Simulation summary

compound, system, functional, remark, ¹⁷O C_Q [MHz]
InGaZnO4 in the amorphous phase, "O atom (bonded to 1 Ga and 2 Zn; 3.46 Å from the defect) at interstitial H (charge -1; as a hydroxyl; nearest metals Zn at 2.5 Å, Ga at 2.6 Å, Ga at 2.6 Å, Zn at 2.7 Å and In at 3.0 Å)", LAK on r2SCAN geometries, "such values missed their lab check; a learned potential made the glass; it may ionize in a larger cell; metals trap two of the electrons, and in HSE06 such forms are almost never as stable as charge +1; includes a lasting rearrangement of the glass; the sign means little, as η is near 1", -2.52